formula; space group; case; functional; WF [eV]
Co2CuSn4; R-3m; (10-11) surface, 10.5 Å film; r2SCAN; 4.45
CoAsS; Pmn21; (010) surface, 18.1 Å film; r2SCAN+SOC; 4.65
monoclinic Ta2Mo2C3; C2/m; (001) surface plane, 5.2 Å film; HSE06; 3.95
Ni2AgSi; -; (110) thin film, about 8 Å thick (on the ordered crystal's own axes), with Au for the outermost Ag; optB86b-vdW; 4.98
orthorhombic Pt2GeSi; Pmc21; (100) surface plane, 9.1 Å film; r2SCAN; 4.93
monoclinic AuAg2Sn4; C2/m; (001) surface plane, 16.6 Å film; r2SCAN; 4.17
monoclinic Pt2GeSi2; P21/m; (010) surface plane, 5.4 Å film; PBEsol; 4.69
Au3Cu; R-3m; (11-20) surface, 8.5 Å film; HSE06; 4.78